Calculated properties

HSE06 hybrid DFT predicts that CdIr2S4 (Fd-3m) has a calculated bandgap of 2.1 eV.

r2SCAN meta-GGA gives VRhPdS4 (Imma, No. 74) a nearest-neighbour Pd–S distance of 2.31 Å, a nearest-neighbour Rh–S distance of 2.38 Å and a nearest-neighbour V–S distance of 2.39 Å.

r2SCAN meta-GGA predicts that Nb3Ba5O3F20 (P63/m, No. 176) has a net magnetization of 0.0 μB per atom.

r2SCAN meta-GGA predicts that In3Au2PdY3 (P-62m, No. 189) has a lightness (L*) of 77, a CIE a* of -1, a CIELAB yellow-blue coordinate b* of 5 and a C* of 6.

r2SCAN+rVV10 shifted to the HSE06 gap predicts that In3Na2RbBr6 (C2/m, No. 12) has a direct absorption onset at α = 1 μm⁻¹ of 3.30 eV, a calculated absorption onset relative to the band gap of 0.13 eV, a direct absorption onset at α = 10 μm⁻¹ of 3.94 eV, a direct absorption coefficient at 589 nm of 0.00 per μm and an ideal solar cell efficiency for a 0.5 μm thick absorber with direct absorption only of 2.3 %.

r2SCAN meta-GGA gives Rh4Ni4Co (I4/mmm, No. 139) a mean Bader atomic volume of cobalt of 10.3 Å3, a mean Bader atomic volume of nickel of 10.6 Å3 and a mean Bader atomic volume of rhodium of 14.3 Å3.

r2SCAN meta-GGA gives IrCo3 (Pmm2, No. 25) (remark: metallic, and in good metals electrons carry most of the heat) an electronic thermal conductivity at 300 K from the Wiedemann–Franz law (PBEsol) of 43 W m-1 K-1, a bulk modulus divided by modulus of rigidity of 2.43, a longitudinal speed of sound of 5.22 km s⁻¹, a transverse wave speed cT of 2.69 km s⁻¹, a Debye-averaged speed of sound of 3.01 km s⁻¹, a Debye temperature θD of 394 K and a minimum lattice thermal conductivity of 1.1 W m-1 K-1.

r2SCAN meta-GGA predicts that In2Pd9Ca (P4/mmm, No. 123) has an abs. cross section per particle volume (small sphere in water, 400–700 nm) of 18 μm²/μm³ and an abs. cross section per particle volume (small sphere in water, 700–1350 nm) of 5.4 μm²/μm³.

r2SCAN+rVV10 shifted to the HSE06 gap gives SmNdK2S4 (P2/m, No. 10) a refractive index n for 589 nm light polarised normal to (001) of 2.18, a refractive index at 589 nm for light polarized along b of 2.33 and a refractive index at 589 nm for light polarized along a of 2.33.

r2SCAN meta-GGA predicts that Zn3Cu3Ir2 (Pmmm, No. 47) has a bulk elastic modulus of 190 GPa.

r2SCAN meta-GGA predicts that AlGa4RhY (P4/mmm, No. 123) has a principal EFG component Vzz at the Al site of 1.21 ×10²¹ V/m², an asymmetry parameter of the electric field gradient at Al of 0.00, a magnitude of CQ(Al) of 4.28 MHz and a highest Al NQR frequency of 1.28 MHz.

r2SCAN+rVV10 shifted to the HSE06 gap predicts that ZnRbPS4 (P21/m, No. 11) has a refractive index extrapolated to infinite wavelength of 2.06, an optical permittivity ε_opt of 4.24, an index of refraction at 589 nm of 2.12, a Δn (long-wavelength limit) of 0.157, a birefringence (λ = 589 nm) of 0.173 and an Abbe no. of 23.

r2SCAN meta-GGA predicts that green phase Lu211 has an E(VB) − E(VB−1) in the spin channel of the valence-band maximum of 0.00 eV.

r2SCAN+rVV10 gives C3H6ClNO (P21/c, No. 14) a nearest-neighbour H–N distance of 1.02 Å, a nearest-neighbour C–H distance of 1.09 Å, a nearest-neighbour C–O distance of 1.25 Å and a nearest-neighbour C–Cl distance of 1.81 Å.

r2SCAN meta-GGA predicts that CsRb(BH4)2 (R-3m) has a conduction-band effective mass parallel to the ab plane of 0.61 m_0 and an effective mass of electrons along the crystallographic c axis of 0.64 m_0.

r2SCAN meta-GGA gives Zn4Ca3Ge2 (C2/m, No. 12) a principal EFG component Vzz at the Ge site of 2.88 ×10²¹ V/m², an asymmetry parameter of the electric field gradient at Ge of 0.05, a magnitude of CQ(Ge) of 13.7 MHz and a highest Ge NQR frequency of 2.28 MHz.